formula & case & method & remark & result \\
\hline
a Ga dangling bond (backed by three N) with added F near the interface of Si3N4 on the polar faces of Al0.25Ga0.75N & 0.6 Å into the Al0.25Ga0.75N from interface 1, the metal face, (0001), of Al0.25Ga0.75N against Si3N4 & HISS & one site in one model; the site was built around H, so may be tight; a lower structure may be missing; the passivant also bonds to other atoms; not checked against measurements & passivation reaction energy relative to F2 molecules, with the Fermi level at Al0.25Ga0.75N midgap (negative if exothermic) -4.60 eV; passivation reaction energy (negative if exothermic) from HF, releasing 1/2 H2, Fermi level at mid-gap of Al0.25Ga0.75N -1.56 eV \\
Al on In's site with added F near the interface of amorphous HfO2 on amorphous In2O3 & 3.0 Å into the amorphous In2O3 from interface 1 & HSE & one site in one model; not checked against measurements & energy change on passivation, atoms exchanged with F2 molecules, Fermi level at midgap of amorphous In2O3 (negative if exothermic) -1.87 eV; reaction energy of passivation by HF with release of 1/2 H2, Fermi level at midgap of amorphous In2O3 (negative = exothermic) 1.04 eV \\
Ge_db + F (site back-bonded to three Ge) near the interface of a GeO2 film on a Ge(001) substrate & d_int = 1.4 Å (in Ge, from interface #2) & HISS & one site in one model; the site was built around H, so may be tight; a lower structure may be missing; not checked against measurements & defect passivation energy with chemical potentials set by F2 molecules (Fermi energy at Ge midgap, negative if exothermic) -3.50 eV; E(products) − E(reactants) for passivation by HF yielding 1/2 H2, with εF at germanium midgap -0.46 eV \\
an O vacancy with added F near the interface of amorphous HfO2 on amorphous SiO2 & 1.5 Å into the amorphous SiO2 from interface 1 & HISS & one site in one model; not checked against measurements & energy change on passivation, atoms exchanged with F2 molecules, Fermi level at midgap of amorphous HfO2 (negative if exothermic) -5.03 eV; reaction energy of passivation by HF with release of 1/2 H2, Fermi level at midgap of amorphous HfO2 (negative = exothermic) -1.99 eV \\